Computed values

When HfO4Sn [P2/c] (element: O) is calculated with r2SCAN, the energy of a vacancy of O in a face is 2.35 eV.
We ran r2SCAN on a (010)-oriented CuHfSe3Tl surface [Cmcm] and found that its surface energy is 0.19 J/m2.
When HgMgSe4Zn2 [I-42m] is calculated with derived from a search for surface states (r²SCAN+rVV10) (remark: may differ on a face or cut of like energy), the share of the crystal's semilocal gap that the face keeps is 93 %.
When a (10-14)-oriented calcite-type BInO3 surface [R-3c] is calculated with HSE06, as a correction to r²SCAN, the electron affinity by HSE06 is 3.75 eV and the ionisation energy by HSE06 is 8.46 eV.
We ran r2SCAN on La3Si2O7Cl3 [P21] and found that its bulk modulus is 85 GPa.
When TaMnPt2 [P4/mmm] is calculated with r2SCAN, the formation energy is -0.72 eV/atom.
When In31MoO32 [I4mm] is calculated with r2SCAN, the formation energy is -1.52 eV/atom.
We ran r2SCAN on a (10-10)-oriented CuKTe surface [P63/mmc] and found that its surface energy is 0.39 J/m2.
When a (112)-oriented Cu2Fe3Mn3 surface [Pmmm] is calculated with r2SCAN, the surface energy is 1.86 J/m2.
When MnSn2 [I4/mcm] is calculated with r2SCAN, the density is 7.68 g/cm³, the cohesive energy is 3.23 eV/atom and the states at Fermi level is 0.36 per eV per atom.
We ran r2SCAN on HfO60Ti23Zn12 [Cm] and found that its volume is 13.3 Å³/atom.
When a (100)-oriented Cl8HgK6 surface [Fm-3m] is calculated with r²SCAN+rVV10, the semilocal electron affinity is 3.03 eV and the semilocal ionisation energy is 6.31 eV.